{"compound": "C-type yttrium sesquioxide", "system": "oxygen divacancy (v(O)–v(O)), charge -1, spin 1/2, about C2 symmetry, nucleus: Y with 5 O at 2.28 to 2.31 Å, 3.96 Å from the atom with the most spin, mean of 2 alike", "method": "HSE06", "remark": "hardly checked against measurements for such a metal; the orbital term is left out, and may be large; the isotropic part lacks core polarization", "A_iso(⁸⁹Y) [MHz]": -39.1, "axial component b of the ⁸⁹Y hyperfine tensor (where A∥ = a + 2b) [MHz]": -2.08}